Compound; Method; Remark; Thermodynamic threshold energy at 0 K [eV]
the gas-phase dissociative electron attachment e⁻ + RuCpMe(CO)2 → RuMe(CO)2⁻ + Cp; ωB97M-V//ωB97X-D3(BJ); not checked against measurements; 2.43